Calculated properties

At the RPBE level, the (010) surface of CoFe in Cmmm (8.0 Å film) shows a N(E) within ~0.2 eV of EF of 0.821 states/eV per atom, a spin polarisation of the electronic states near the Fermi level of -68.38 % and a maximum spin magnetic moment on a single atom of 2.873 μ_B.

According to r²SCAN, Ca2N in R-3m has a N(E) within ~0.2 eV of EF of 0.266 states/eV per atom and a mean Fermi speed of 5.208 10⁵ m/s.

At the LDA level, the (001) surface plane of C54-titanium disilicide (6.4 Å film) shows a N(E) within ~0.2 eV of EF of 0.886 states/eV per atom.

According to SCAN, L12 AuCu3 has a N(E) within ~0.2 eV of EF of 0.267 states/eV per atom.

According to PBE, monoclinic NbWS4 in Cm has a N(E) within ~0.2 eV of EF of 0.454 states/eV per atom.

At the r²SCAN level, Ru2Rh in C2/c shows a N(E) within ~0.2 eV of EF of 0.804 states/eV per atom.

At the PBEsol level, the (010) surface plane of monoclinic Ag2Ni3Sn2 in Cm (8.0 Å film) shows a N(E) within ~0.2 eV of EF of 0.644 states/eV per atom.

At the PBEsol level, HfZrN2 in P4/mmm shows a N(E) within ~0.2 eV of EF of 0.318 states/eV per atom and a mean Fermi speed of 9.870 10⁵ m/s.

At the PBEsol level, the (111) surface of W in Im-3m (7.3 Å film) shows a N(E) within ~0.2 eV of EF of 0.915 states/eV per atom.

At the r²SCAN level, the (11-20) surface plane of rhombohedral HfNbCN in R3m (9.6 Å film) (remark: doubtful) shows a N(E) within ~0.2 eV of EF of 0.266 states/eV per atom.

At the vdW-DF-cx level, a (100) film of WMoSi4 (about 9 Å thick ({110} on the underlying tetragonal axes)) shows a N(E) within ~0.2 eV of EF of 0.479 states/eV per atom.

According to LDA, the (100) surface of TiVGe2Si2 in C2 (6.3 Å film) has a N(E) within ~0.2 eV of EF of 0.707 states/eV per atom.

According to PBEsol, the (100) surface plane of tetragonal CaCoNiAs2 in I-4m2 (4.0 Å film) has a N(E) within ~0.2 eV of EF of 0.646 states/eV per atom and a maximum spin magnetic moment on a single atom of 0.000 μ_B.

According to r²SCAN, the (010) surface plane of monoclinic RuIr5 in C2/m (4.0 Å film) (remark: doubtful) has a N(E) within ~0.2 eV of EF of 1.154 states/eV per atom.

At the LDA level, the (100) surface plane of monoclinic CoNiCu in C2/m (6.1 Å film) shows a N(E) within ~0.2 eV of EF of 1.545 states/eV per atom, a spin polarisation of the electronic states near the Fermi level of -76.90 % and a maximum spin magnetic moment on a single atom of 1.651 μ_B.

According to WC, a (10-10) slab of CrFe2 (about 10 Å thick ({211} on the underlying cubic axes), with Ru for the outermost Fe) (remark: doubtful) has a N(E) within ~0.2 eV of EF of 1.073 states/eV per atom, a spin polarisation of the electronic states near the Fermi level of -6.55 % and a maximum spin magnetic moment on a single atom of 1.986 μ_B.